LDA (VWN) predicts that MgPtSn (F-43m) has a density of states within about 0.4 eV of the Fermi level of 0.429 states/eV per atom. DFT-HSE06 gives a (10-10) surface slab of Co$_{2}$Ni$_{2}$Cu (slab thickness of about 8 Å, indexed in the ordered cell, Ni atoms nearest the surface replaced with Ir) a net moment of 1.06 μB per atom. vdW-DF3-opt2 predicts that a (010)-oriented surface of La$_{3}$Ru$_{2}$Cu$_{4}$ (C2/m) (6.3 Å slab) has a density of states within about 0.2 eV of the Fermi level of 0.631 states/eV per atom. PET-MAD-S 1.6+D3(BJ) (machine-learned potential) gives ThIrBi (F-43m) (remark: without LO-TO splitting) a top optical phonon of 122 cm⁻¹.